Computed values

- Ga replacing Al near the interface of an amorphous Al2O3 layer on amorphous InGa3Zn2O8, 0.3 Å into the amorphous Al2O3 from interface 2, at a site bonded to 4 O: HSE06 (remark: one site in one model; a metastable level; involves a charge at which the stack's own anions bond to each other; this method missed its lab check) thermodynamic transition level ε(+2/+1) relative to the valence band maximum of amorphous InGa3Zn2O8 1.38 eV, CTL (+2/+1) depth below the a-InGa3Zn2O8 CBM 1.48 eV, thermodynamic transition level ε(+2/+1) relative to the valence band maximum of amorphous Al2O3 1.01 eV, CTL (+2/+1) depth below the a-Al2O3 CBM 4.43 eV